Computed values

When an O atom (neighbours Ga at 1.85 Å (which has 5 O), In at 2.08 Å (4 O), In at 2.10 Å (6 O); 3.79 Å from the defect) at an O vacancy (charge 0; the missing O was bonded to 3 In and 1 Ga; nearest metals In at 1.9 Å, In at 2.0 Å, In at 2.5 Å, Ga at 2.5 Å and Ga at 2.9 Å) in glassy InGaZnO₄ is calculated with HSE06 on r²SCAN geometries (remark: such values missed their lab check; a learned potential made the glass; the sign means little, as η is near 1), the ¹⁷O quadrupole coupling C_Q (eQV_zz/h) is 3.37 MHz and the asymmetry ηQ of the quadrupole coupling tensor is 0.81.